DFT results

* reaction Ir(EtCp)(cod)* → Ir(cyclo[CCH2CH2CHCHCH2CH2CH])(EtCp)* + H* on Ir(111) precovered with 0.6 (EtCp) per nm², 1.61 nm² cell, cod: 1,5-cyclooctadiene: RPBE//rev-vdW-DF2 (remark: the reactant is unbound in this method, so this means little) barrier height from the adsorbed reactant to the transition state 0.94 eV
* reaction CO* → C* + O* on Rh(111) precovered with 4.0 CHC per nm², A = 1.01 nm²: r²SCAN+rVV10//rev-vdW-DF2 (remark: the same calculation in rev-vdW-DF2 missed its lab check on clean surfaces' barriers; the surface itself rearranges; the barrier may be too high, as the path starts above the reactants' lowest state; the layer rearranges into a higher form than its reference, and a lower one may exist; the slab's lower magnetic state isn't used) barrier height from the adsorbed reactant to the transition state 3.68 eV